First-principles data

With LDA, we obtain for tetragonal ordered HfSi$_{0.5}$Ge$_{0.5}$O$_4$ (space group I-4m2, no. 119) (remark: doubtful: it includes the strain energy of another functional's geometry) an alloy formation enthalpy from the I41/amd parent compounds HfSiO$_4$ and HfGeO$_4$ of 9.065 meV/atom.